First-principles data

1. InLaPt (P-62m, hexagonal), DFT-r2SCAN optimised crystal structure: HSE06 + Boltzmann transport with a constant mean free path (remark: the same calculation in r2SCAN missed its lab check) normal Hall coefficient at 295 K (low field along a, negative for n-type conduction) 0.443 ×10⁻¹⁰ m³/C, ordinary weak-field Hall coefficient at 295 K with the field along the c axis (negative for electron-like carriers) 6.88 ×10⁻¹⁰ m³/C, ordinary ⟨RH⟩ (295 K, B → 0, orientation average) 2.59 ×10⁻¹⁰ m³/C
2. Al2Pd (Fm-3m, cubic), DFT-r2SCAN optimised crystal structure: HSE06 + Boltzmann transport with a constant mean free path (remark: the same calculation in r2SCAN missed its lab check) ordinary Hall coefficient R0 in the weak-field limit at 295 K (negative for electron-like carriers) 0.528 ×10⁻¹⁰ m³/C
3. D024 Pt3Zr, DFT-r2SCAN optimised crystal structure: HSE06 + Boltzmann transport with a constant mean free path (remark: the same calculation in r2SCAN missed its lab check; a component's sign depends on the scattering that is assumed; so anisotropic that a polycrystal's value can lie far from the mean) normal Hall coefficient at 295 K (low field along a, negative for n-type conduction) -11.1 ×10⁻¹⁰ m³/C, ordinary weak-field Hall coefficient at 295 K with the field along the c axis (negative for electron-like carriers) 37.1 ×10⁻¹⁰ m³/C, ordinary ⟨RH⟩ (295 K, B → 0, orientation average) 4.98 ×10⁻¹⁰ m³/C
4. Hf3P2 (Pnma), r2SCAN structure, axes b < c < a: PBEsol + Boltzmann transport with a constant mean free path (remark: the same calculation in r2SCAN missed its lab check) normal Hall coefficient at 295 K (low field along a, negative for n-type conduction) -6.33 ×10⁻¹⁰ m³/C, initial slope dρ_H/dB of the ordinary Hall resistivity for B ∥ b at 295 K (negative if electron-like) -18.2 ×10⁻¹⁰ m³/C, ordinary weak-field Hall coefficient at 295 K with the field along the c axis (negative for electron-like carriers) -1.58 ×10⁻¹⁰ m³/C, ordinary ⟨RH⟩ (295 K, B → 0, orientation average) -8.72 ×10⁻¹⁰ m³/C
5. In5IrLa (P4/mmm, tetragonal), DFT-r2SCAN optimised crystal structure: HSE06 + Boltzmann transport with a constant mean free path (remark: the same calculation in r2SCAN missed its lab check) normal Hall coefficient at 295 K (low field along a, negative for n-type conduction) 1.33 ×10⁻¹⁰ m³/C, ordinary weak-field Hall coefficient at 295 K with the field along the c axis (negative for electron-like carriers) -5.51 ×10⁻¹⁰ m³/C, ordinary ⟨RH⟩ (295 K, B → 0, orientation average) -0.949 ×10⁻¹⁰ m³/C
6. CuPZr4 (P4/mcc, tetragonal), DFT-r2SCAN optimised crystal structure: PBEsol + Boltzmann transport with a constant mean free path (remark: the same calculation in r2SCAN missed its lab check) normal Hall coefficient at 295 K (low field along a, negative for n-type conduction) 0.924 ×10⁻¹⁰ m³/C, ordinary weak-field Hall coefficient at 295 K with the field along the c axis (negative for electron-like carriers) 2.49 ×10⁻¹⁰ m³/C, ordinary ⟨RH⟩ (295 K, B → 0, orientation average) 1.45 ×10⁻¹⁰ m³/C
7. YPtSi (Pnma), r2SCAN structure, axes b < a < c: HSE06 + Boltzmann transport with a constant mean free path (remark: the same calculation in r2SCAN missed its lab check; a component's sign depends on the scattering that is assumed; so anisotropic that a polycrystal's value can lie far from the mean) normal Hall coefficient at 295 K (low field along a, negative for n-type conduction) 4.76 ×10⁻¹⁰ m³/C, initial slope dρ_H/dB of the ordinary Hall resistivity for B ∥ b at 295 K (negative if electron-like) -0.971 ×10⁻¹⁰ m³/C, ordinary weak-field Hall coefficient at 295 K with the field along the c axis (negative for electron-like carriers) 3.39 ×10⁻¹⁰ m³/C, ordinary ⟨RH⟩ (295 K, B → 0, orientation average) 2.39 ×10⁻¹⁰ m³/C
8. In2LiRu (Fm-3m, cubic), DFT-r2SCAN optimised crystal structure: r2SCAN + Boltzmann transport with a constant mean free path (remark: this method missed its lab check; the mean Hall coefficient's sign depends on the scattering that is assumed) ordinary Hall coefficient R0 in the weak-field limit at 295 K (negative for electron-like carriers) -0.567 ×10⁻¹⁰ m³/C
9. Y2Ni12As7 (P-6), r2SCAN structure: LAK + Boltzmann transport with a constant relaxation time (remark: the same calculation in r2SCAN missed its lab check on Hall coefficients for a constant mean free path; so anisotropic that a polycrystal's value can lie far from the mean) normal Hall coefficient at 295 K (low field along a, negative for n-type conduction) 3.64 ×10⁻¹⁰ m³/C, ordinary weak-field Hall coefficient at 295 K with the field along the c axis (negative for electron-like carriers) 6.10 ×10⁻¹⁰ m³/C, ordinary ⟨RH⟩ (295 K, B → 0, orientation average) 4.46 ×10⁻¹⁰ m³/C
10. MgAg2Cd (Fm-3m): PBEsol + Boltzmann transport with electron-phonon scattering (remark: the same calculation in r2SCAN missed its lab check on Hall coefficients for a constant mean free path) ordinary Hall coefficient R0 in the weak-field limit at 295 K (negative for electron-like carriers) 0.333 ×10⁻¹⁰ m³/C, 295 K carrier Hall mobility (phonon scattering only) 7.5 cm²/Vs
11. Al2BaSi2 (I4/mmm, tetragonal), DFT-r2SCAN optimised crystal structure: LAK + Boltzmann transport with a constant mean free path (remark: the same calculation in r2SCAN missed its lab check; a component's sign depends on the scattering that is assumed) normal Hall coefficient at 295 K (low field along a, negative for n-type conduction) 17.5 ×10⁻¹⁰ m³/C, ordinary weak-field Hall coefficient at 295 K with the field along the c axis (negative for electron-like carriers) -0.132 ×10⁻¹⁰ m³/C, ordinary ⟨RH⟩ (295 K, B → 0, orientation average) 11.6 ×10⁻¹⁰ m³/C
12. HfSiSe (P4/nmm), r2SCAN structure: r2SCAN + SOC + Boltzmann transport with a constant mean free path (remark: the same calculation in r2SCAN missed its lab check; so anisotropic that a polycrystal's value can lie far from the mean) normal Hall coefficient at 295 K (low field along a, negative for n-type conduction) -29.2 ×10⁻¹⁰ m³/C, ordinary weak-field Hall coefficient at 295 K with the field along the c axis (negative for electron-like carriers) 1.96 ×10⁻¹⁰ m³/C, ordinary ⟨RH⟩ (295 K, B → 0, orientation average) -18.8 ×10⁻¹⁰ m³/C